Computed values

compound & symmetry & system & theory & calculated E_gap [eV] & experiment \\
\hline
AlLiTe2 & R-3m, no. 166 & - & HSE06@PBE & 0.6 & - \\
fluorite CdF2 & Fm-3m & -3.6% biaxial strain in the (001) plane & HSE06@PBE & 5.2 & unstrained CdF2 (cubic fluorite, Fm-3m): band gap = 8.0 eV \\
Ti3Fe6Sn2C & P-3m1 & - & LDA & 0.0 & - \\
β-N4Si3 & - & pressurized to 10 GPa & GFN1-xTB (tight binding) & 5.1 & N4Si3 (amorphous) at ambient pressure: band gap = 5.0 eV (298 K) \\